Simulation summary

Calculations on O-site vacancy in amorphous quaternary In–Ga–Zn–O, In:Ga:Zn = 2:1:1 (n = 32 electron-trap sites, EF = E_CBM) with HSE06 (relaxed in HSE06) (remark: a learned potential made the glass; not checked against measurements) yield a share of sites whose stable charge is +2 of 72 % and a share of sites whose stable charge is 0 of 28 %.